Computed values

Zr substituting for Ti (site 2 of 2) in Ti2MoAl5 (space group P4/mmm) (1 in 8) was studied in DFT-r2SCAN, where its lattice parameter along the a axis equals 3.891 Å, its lattice constant c equals 8.247 Å, its average distance from the impurity site to the 12 nearest atoms equals 2.853 Å and its volume change per atom equals 1.238 %.